r²SCAN + SOC predicts that monoclinic InTe2Se (P2_1/m, #11) (remark: The undoped crystal's own electrons and holes change the coefficient by 10 μV/K or more up to 10²¹ per cm³ at 300 K, up to 10²¹ at 600 K and up to 10²¹ at 900 K, and the second set's often at heavier doping and lower temperature too. Those values, of which some even have their sign reversed, hang on the overlap, and on giving electrons and holes the same relaxation time. r2SCAN can close a real gap) has an intrinsic thermopower along the third most conductive direction at room temperature of -3 uV/K, an intrinsic thermopower along the third most conductive direction at 600 K of -18 uV/K and an intrinsic thermopower along the third most conductive direction at 900 K of -92 uV/K. HSE06 + SOC gives Bi2Ge2Se5 (P-3m1) a Seebeck coefficient S of the undoped material at room temperature of 13 uV/K and a Seebeck coefficient S of the undoped material at 900 K of 80 uV/K. r²SCAN + SOC gives monoclinic yttrium carbide (Y4C7) (P2_1/c, #14) (remark: The undoped crystal's own electrons and holes change the coefficient by 10 μV/K or more up to 10¹⁹ per cm³ at 900 K, and the second set's often at heavier doping and lower temperature too. Those values hang on the gap, and on giving electrons and holes the same relaxation time. r2SCAN usually makes a gap too narrow. HSE06 gives these bands a gap of 1.19 eV) a Seebeck coefficient S of the undoped material at 600 K of 8 uV/K. r²SCAN + SOC predicts that hexagonal zinc telluride (ZnTe) (P6_3mc, #186) has an intrinsic Seebeck coefficient along the c axis at 900 K of -573 uV/K.